Calculated properties

Compound  Symmetry  Case  Functional  Remark  Highest phonon wavenumber at q = 0 (without LO–TO splitting) [cm-1]
B2NP  R3m, #160  -  PBEsol  without LO-TO splitting  985
CdZnSSe  P3m1, #156  -1.6% [0001] uniaxial strain  LDA  without LO-TO splitting  290
Mg2ZnO3  P-3m1, #164  -2.4% [0001] uniaxial strain  PBE  without LO-TO splitting  607
zinc metasilicate  C2/m, #12  -  rigid-ion Morse (force field)  doubtful: it relaxed to a cell whose proportions differ from the given one's by over 8%; without LO-TO splitting  967